First-principles data

We ran r2SCAN with HSE06 band edges on LaH2 on c-BN(001) (remark: this method failed its lab check) and found that its electron barrier is 3.87 eV and its hole barrier is 1.91 eV.
We ran r2SCAN+rVV10 with HSE06 band edges on the rutile-structured MgF$_{2}$ (101)–Sb (0001) interface and found that its electron barrier is 3.47 eV.
When the β-Ga$_{2}$O$_{3}$ (100)–CuAl$_{2}$ interface is calculated with r2SCAN with HSE06 band edges (remark: this method failed its lab check), the electron barrier is 0.09 eV and the hole barrier is 4.10 eV.
When Fm-3m ZrN(100) on P-3m1 Cs2PtC2(11-20) is calculated with r2SCAN+rVV10 with HSE06 band edges (remark: this method failed a lab check: a barrier's change between two metals on one substrate), the electron barrier is 0.05 eV and the hole barrier is 1.47 eV.
When orthorhombic Pd$_{3}$S (001) on top of orthorhombic Ag$_{2}$BaSnS$_{4}$ (100) is calculated with r2SCAN+rVV10 with HSE06 band edges (remark: this method failed a lab check: a barrier's change between two metals on one substrate), the electron barrier is 1.16 eV and the hole barrier is 0.16 eV.
We ran r2SCAN with HSE06 band edges on the Ga$_{2}$AsSb (001)–InP$_{3}$ interface (remark: this method failed its lab check) and found that its electron barrier is 0.26 eV and its hole barrier is 0.15 eV.
We ran r2SCAN+rVV10 with HSE06 band edges on fcc Cu (100) on top of orthorhombic CaSO$_{4}$ (010) (remark: this method failed a lab check: a barrier's change between two metals on one substrate) and found that its electron barrier is 3.62 eV and its hole barrier is 4.60 eV.
We ran r2SCAN+rVV10 with HSE06 band edges on cubic MgPd (110) on top of t-ZrO$_{2}$ (100) (remark: this method failed a lab check: a barrier's change between two metals on one substrate) and found that its electron barrier is 1.53 eV and its hole barrier is 4.16 eV.